Calculated properties

W3MoSi8 (C2/m, #12), neutral H_i center, 36-atom cell, chemical potentials of the pure elements by r²SCAN -> formation energy 1.55 eV